First-principles data

r2SCAN run on Fe2Rh (Cmcm) finished: CIE L* = 79, CIELAB a* = 0.00, yellowness (b*) = 0.00, chroma in the CIE L*a*b* colour space = 0.00
r2SCAN run on SrCu₃Si (Imma) finished: CIE L* = 80, CIELAB a* = 1, yellowness (b*) = 5, chroma in the CIE L*a*b* colour space = 5
r2SCAN+rVV10 run on La₅Bi₄S (Immm) finished: CIE L* = 67, CIELAB a* = 0.00, yellowness (b*) = -1, chroma in the CIE L*a*b* colour space = 1
r2SCAN+rVV10 run on Y₂SbP (R3̄m) finished: CIE L* = 65, CIELAB a* = 3, yellowness (b*) = -1, chroma in the CIE L*a*b* colour space = 3
r2SCAN run on RuZnSi₄ (I4/mcm) finished: CIE L* = 80, CIELAB a* = -1, yellowness (b*) = 4, chroma in the CIE L*a*b* colour space = 4
r2SCAN+rVV10 run on Pd₃AuBi₆Sb₂ (R3̄) finished: CIE L* = 85, CIELAB a* = 0.00, yellowness (b*) = 0.00, chroma in the CIE L*a*b* colour space = 0.00
r2SCAN run on Sr₂Zn₃ (Cmce) finished: CIE L* = 86, CIELAB a* = 0.00, yellowness (b*) = 10, chroma in the CIE L*a*b* colour space = 10
r2SCAN run on Pt₂AgZn₆ (C2/m) finished: CIE L* = 84, CIELAB a* = 1, yellowness (b*) = 6, chroma in the CIE L*a*b* colour space = 6
r2SCAN run on HfNbRh6 (P4/mmm) finished: CIE L* = 83, CIELAB a* = -4, yellowness (b*) = 4, chroma in the CIE L*a*b* colour space = 5
r2SCAN run on WMo4Cr (P4/mmm) finished: CIE L* = 81, CIELAB a* = -1, yellowness (b*) = 0.00, chroma in the CIE L*a*b* colour space = 1
r2SCAN run on Y₂RhSe (Cmcm) finished: CIE L* = 72, CIELAB a* = 4, yellowness (b*) = 11, chroma in the CIE L*a*b* colour space = 12
r2SCAN run on HfZrW₄ (F4̄3m) finished: CIE L* = 81, CIELAB a* = -1, yellowness (b*) = -2, chroma in the CIE L*a*b* colour space = 2
r2SCAN run on W3NiB3 (Cmcm) finished: CIE L* = 79, CIELAB a* = 0.00, yellowness (b*) = 2, chroma in the CIE L*a*b* colour space = 2
r2SCAN+rVV10 run on La₆GeS₅ (C2/m) finished: CIE L* = 57, CIELAB a* = 7, yellowness (b*) = 6, chroma in the CIE L*a*b* colour space = 9
r2SCAN run on PrNi2As2 (P4/nmm) finished: CIE L* = 76, CIELAB a* = -2, yellowness (b*) = 2, chroma in the CIE L*a*b* colour space = 3
r2SCAN run on YMgGaSn (Pmmm) finished: CIE L* = 84, CIELAB a* = 0.00, yellowness (b*) = 2, chroma in the CIE L*a*b* colour space = 2
r2SCAN run on V₄FeRh (P4/mmm) finished: CIE L* = 82, CIELAB a* = 0.00, yellowness (b*) = 3, chroma in the CIE L*a*b* colour space = 3
r2SCAN run on Fe₃Ir (P4/mmm) finished: CIE L* = 79, CIELAB a* = 0.00, yellowness (b*) = 2, chroma in the CIE L*a*b* colour space = 2
r2SCAN run on Ti₅Zn₂C₃ (R3̄m) finished: CIE L* = 69, CIELAB a* = 4, yellowness (b*) = -9, chroma in the CIE L*a*b* colour space = 10
r2SCAN+rVV10 run on BaPdAuBi₂ (P2₁/m) finished: CIE L* = 74, CIELAB a* = 2, yellowness (b*) = 1, chroma in the CIE L*a*b* colour space = 2
r2SCAN run on CeEuCo4Si4 (P4/mmm) finished: CIE L* = 74, CIELAB a* = 0.00, yellowness (b*) = 11, chroma in the CIE L*a*b* colour space = 11
r2SCAN run on Mg2Ga7Al2 (P-1) finished: CIE L* = 91, CIELAB a* = -1, yellowness (b*) = -1, chroma in the CIE L*a*b* colour space = 1
r2SCAN run on CoIrZnGa (F4̄3m) finished: CIE L* = 82, CIELAB a* = -1, yellowness (b*) = 9, chroma in the CIE L*a*b* colour space = 9
r2SCAN run on Ca₂RhGa₂ (C2/m) finished: CIE L* = 80, CIELAB a* = -1, yellowness (b*) = 6, chroma in the CIE L*a*b* colour space = 6